Simulation summary

Q: What does DFT (r2SCAN) give for a neutral Bi vacancy in BiMoO4 in Cmcm (Bi-rich)?
A: The defect formation energy is 1.90 eV.